Computed values

According to HSE06-D3(BJ)//r²SCAN+rVV10 with a ωB97M-V cluster correction, the reaction O-H* + Al(OiPr)3 → O-Al(OiPr)2* + iPrOH (first ligand exchange) on (101) surface of α-cristobalite SiO₂ with 4.9 Q³ silanols per nm² (simulation box cross-sectional area: 1.63 nm2) (remark: not checked against measurements) has an adsorption energy before reaction (negative if bound) of -2.16 eV, a reaction energy (from the separated reactants to the separated products) of -1.77 eV, a reaction energy (from the separated reactants to the adsorbed products, before desorption) of -2.68 eV and a desorption energy of the gaseous product of 0.92 eV.